Crystal & Space group & System & Theory & Remark & Width-normalized ballistic conductance at ΔE$_F$ = -0.2 eV [G₀/nm] & Width-normalized ballistic conductance at ΔE$_F$ = -0.1 eV [G₀/nm] & Width-normalized ballistic conductance at ΔE$_F$ = +0.1 eV [G₀/nm] & Width-normalized ballistic conductance at ΔE$_F$ = +0.2 eV [G₀/nm] \\
\hline
W & Im-3m & free-standing (110) slab, 1.12 nm thick,, 5-atomic-layer slab, ordered N adsorption on the top side at a coverage of 7 × 10¹⁴ atoms/cm², conduction along [001] at 300 K & PBEsol on rescaled r²SCAN geometries & not checked against measurements & 12.5 & 12.8 & 11.4 & 11.7 \\